Compound & Space group & Functional & Remark & Volume per atom [Å³/atom] \\
\hline
PbZn & P4/mmm & MACE-MPA-0 (machine-learned potential) & doubtful & 24 \\